Simulation summary

Sb2S7 (P-1), -3% biaxial strain in the (001) plane, other dimensions held
functional: r²SCAN+D3(BJ)
mean distance to the nearest neighbour: 2.250 Å
shortest distance from Sb to its first shell of neighbours: 2.353 Å
longest distance from Sb to its first shell of neighbours: 2.572 Å

Hf6AlGaN2 (Amm2), +1.6% uniaxial strain along [001], other dimensions held
functional: DFT (r2SCAN)
mean distance to the nearest neighbour: 2.360 Å
shortest distance from Hf to its first shell of neighbours: 2.242 Å
longest distance from Hf to its first shell of neighbours: 2.265 Å